DFT results

Formula  Space group  System  Functional  Remark  Calculated smallest direct gap [eV]  experimental value
AlCd2InO5  P63/mmc  on the lattice of ScCd2InO5  PBE0  -  2.345  -
PdPtRb$_{4}$F$_{12}$  R-3m, No. 166  -  HSE06@PBE  -  3.752  -
ordered Hf$_{0.25}$Ti$_{0.75}$O$_{2}$  P-4m2, No. 115  shear strain of +6.75% between the [110] and [001] directions  PBE  doubtful: the cells may differ in a second way, such as a distortion that only some of them made, so their differences needn't come from the stated change  2.354  -
rock-salt KCl  Fm-3m  -  GW (G0W0@PBE)  -  8.184  band gap = 8.4 eV (rocksalt)
AlBN$_{2}$  Pmm2, No. 25  -  HSE06@PBE  -  4.695  -
SrBa$_{2}$SeO$_{6}$  R-3, No. 148  -  PBE0@PBE  -  5.321  -
ordered Si$_{0.5}$Ge$_{0.5}$  P-6m2, No. 187  -  HSE06@PBE  -  1.089  -
TeTiO$_{4}$  Cmmm, No. 65  -  PBE  -  0.913  -